Simulation summary

With DFT (PBEsol), we obtain for a 6-atom Ni cluster on β-Si3N4(10-10) with 4.5 NH2 and 4.5 NH per nm² (unreacted with the surface) (remark: the same calculation in r2SCAN+rVV10 missed its lab check; an atom lies within the surface; the program warned about an electronic state; the flat form isn't level) a total energy difference, heaped or upright configuration minus flat-lying configuration of -0.80 eV. With DFT (PBEsol), we obtain for Re_6 on single-layer MoTe2 (unreacted with the surface) (remark: the same calculation in r2SCAN+rVV10 missed its lab check; rests on an intact structure that is metastable against reacting with the surface) a total energy difference, heaped or upright configuration minus flat-lying configuration of -3.48 eV. Calculations on a 6-atom Rh cluster on CH3-terminated Si(111), with one CH3 per top-layer Si atom (unreacted with the surface) with r2SCAN+rVV10 (remark: this method missed its lab check; an atom lies within the surface; may include a change of the surface itself; the lowest form lies wholly beneath the top layer; the flat form isn't level) yield a total energy difference, heaped or upright configuration minus flat-lying configuration of 0.10 eV. With RPBE, we obtain for a 4-atom Mn cluster on the bare RuAl(110) surface (unreacted with the surface) (remark: the same calculation in r2SCAN+rVV10 missed its lab check; a larger cell may hold a lower, longer shape) a total energy difference, heaped or upright configuration minus flat-lying configuration of 1.53 eV. Calculations on the Rh_6 cluster on α-cristobalite SiO2(101) (2.4 OSiMe3/nm², 2.4 OH/nm²) (unreacted with the surface) with r2SCAN+rVV10 (remark: this method missed its lab check; may include a change of the surface itself; an atom lies within the surface; rests on an intact structure that is metastable against reacting with the surface; the flat form isn't level) yield a total energy difference, heaped or upright configuration minus flat-lying configuration of -1.85 eV.